{"compound": "Al3SiSr", "space_group": "P4/mmm, No. 123", "method": "isotropic Eliashberg theory in PBEsol", "Tc (isotropic Migdal–Eliashberg) [K]": 2.0}
{"compound": "Cd2SbI", "space_group": "Pna21", "method": "r²SCAN+rVV10", "volume [Å3/atom]": 37.0}
{"compound": "I2OTa", "space_group": "C2/m, No. 12", "method": "rev-vdW-DF2", "formation enthalpy [eV per atom]": -1.36}
{"compound": "B1 lithium chloride", "system": "gap: G0W0, wavelength: 157, thickness: 500", "method": "r²SCAN with independent particles and G0W0's gap, where absorption reaches 1 per μm", "photon energy at which the absorption coefficient reaches 1 μm⁻¹ [eV]": 9.56}
{"compound": "In2S3Si", "space_group": "P-1, No. 2", "method": "r²SCAN+rVV10 with independent particles and HSE06's gap", "high-frequency dielectric constant ε∞ in the independent-particle approximation": 8.05, "difference in optical absorption threshold between polarizations [eV]": 0.25, "theoretical maximum solar cell efficiency for a film 500 nm thick [%]": 17.0, "abs. coeff. (589 nm) [per μm]": 1.19}
{"compound": "NaPH2S4", "space_group": "Fdd2", "method": "QSGW", "Eg^dir (QSGW) [eV]": 5.36}
{"compound": "BaSb2F12", "space_group": "P-1", "method": "HSE06+D3", "formation enthalpy [eV per atom]": -2.77}
{"compound": "tellurium(IV) chloride (TeCl4)", "space_group": "Pna21, No. 33", "method": "DD-r²SCANH with spin-orbit coupling", "bandgap difference (lowest direct − fundamental, DD-r2SCANH) [eV]": 0.20}
{"compound": "PtUO4", "space_group": "C2/m", "system": "temperature: 600, doping: 20", "method": "a constant relaxation time in r²SCAN with spin-orbit coupling", "CRTA Seebeck coefficient α at an n-type carrier density of 10²⁰ cm⁻³ and 600 K [uV/K]": -434, "p-type Seebeck coefficient S (CRTA, p = 10²⁰ cm⁻³, T = 600 K) [uV/K]": 350}
{"compound": "BaAuSb2", "space_group": "P4/nmm", "method": "r²SCAN+rVV10", "formation enthalpy [eV per atom]": -0.65}
{"compound": "Ca2CuP3Zn2", "space_group": "P63/mmc, No. 194", "method": "an independent-particle absorption spectrum (r²SCAN+rVV10, shifted to HSE06's gap)", "theoretical maximum solar cell efficiency for a film 50 nm thick [%]": 2.5, "refractive-index anisotropy at 589 nm": 0.172, "index of refraction n for 589 nm light": 3.59, "computed absorption onset offset E_onset − Eg [eV]": 1.45}
{"compound": "Ag2BiTe4Tl3", "space_group": "C2/m, No. 12", "method": "r²SCAN, of the electrons alone, at long wavelengths", "birefringence Δn": 0.513, "index of refraction (n)": 4.080}
{"compound": "InGa2AlSb4", "space_group": "Pmn21", "method": "hybrid DFT (HSE06)", "computed energy band gap [eV]": 0.75}
{"compound": "CsRhSb", "space_group": "P4/nmm", "method": "DFT (r2SCAN)", "ρ(300 K) for 8 nm × 8 nm wire from r2SCAN [μΩ-cm]": 48.6}
{"compound": "BrClIn2Te2", "space_group": "Pm, No. 6", "method": "r²SCAN+rVV10", "volume [Å3/atom]": 34.0}
{"compound": "BrMoTe4", "space_group": "P-1, No. 2", "method": "HSE06 with spin-orbit coupling", "Eg,dir − Eg (HSE06+SOC) [eV]": 0.03, "spin–orbit lowering of the HSE06 gap Eg [eV]": 0.06}
{"compound": "1T-ZrTe2", "space_group": "P-3m1", "method": "r²SCAN+rVV10", "volume [Å3/atom]": 30.9}
{"compound": "hafnium trisulphide (HfS3)", "space_group": "P21/m, No. 11", "method": "DFT (r2SCAN)", "electron band mass [m₀]": 0.65}
{"compound": "Cl6Cu2Zr", "space_group": "Cm, No. 8", "method": "r²SCAN+rVV10", "computed Kane energy parameter of the lowest vertical band-to-band transition [eV]": 0.05}
{"compound": "AsLuOZn", "space_group": "P4/nmm, No. 129", "system": "temperature: 300", "method": "Boltzmann equation in PET-OMat (on a structure that the potential relaxed and DFT didn't)", "cutoff MFP giving half of the total lattice thermal conductivity at 300 K by the BTE with a machine-learned force field [nm]": 6.5}
{"compound": "Br2Ga2Hg3Te5", "space_group": "Amm2, No. 38", "method": "vdW-DF-cx", "ρ_calc [g/cc]": 6.56}
{"compound": "AuBiBr6Cs2", "space_group": "Fm-3m, No. 225", "method": "r²SCAN+rVV10", "formation enthalpy [eV per atom]": -1.18}
{"compound": "BaISb", "space_group": "P21/m, No. 11", "method": "HSE06+D3", "volume [Å3/atom]": 35.9}
{"compound": "Li3Pd2Pt", "space_group": "R-3c, No. 167", "method": "DFT (r2SCAN)", "volume [Å3/atom]": 13.6}